First-principles data

At the HSE12s level, the MgZrPtAg(110) surface (#216) (4.6 Å film) (remark: doubtful: it includes the strain energy of another functional's geometry) shows a surface energy γ of 1.25 J/m^2.
At the DFT (PBEsol) level, the (0001) surface of CrRh3 (P63/mmc) (4.2 Å film) shows a surface energy γ of 2.52 J/m^2.
At the DFT (r2SCAN) level, the YbCeSe3(100) surface (#63) (8.0 Å film) shows a surface energy γ of 0.76 J/m^2.
According to hybrid DFT (HSE06), the ordered InP0.75As0.25(11-20) surface (#156) (6.3 Å film) has a surface energy γ of 0.61 J/m^2.
At the DFT (r2SCAN) level, the ScBi2S4Cl(010) surface (#12) (3.9 Å film) shows a surface energy γ of 0.30 J/m^2.
At the DFT (r2SCAN) level, the (100) surface of Hf2MoSi2 (P4/mbm) (13.2 Å film) shows a surface energy γ of 2.70 J/m^2.
According to DFT (PBEsol), the ordered Mg0.5Cd0.5O(001) surface (#59) (12.8 Å film) has a surface energy γ of 1.24 J/m^2.
At the hybrid DFT (HSE06) level, the ZrTiCoPd(110) surface (#99) (6.3 Å film) (remark: doubtful: it includes the strain energy of another functional's geometry) shows a surface energy γ of 1.69 J/m^2.